DFT results

Calculations on V_O–N complex near the a-Al2O3/a-InGaZnO4 interface (1.4 Å deep in a-Al2O3, measured from interface 2) with HISS (remark: one site in one model; shallow levels aren't counted; the passivant doesn't stay bonded at the defect; includes a wider rearrangement of the stack; a more oxidized form may be more stable; a charge that is stable in HSE06 wasn't tried in r2SCAN) yield a stable charge with the Fermi level at the VBM of amorphous InGaZnO4 of 5 e.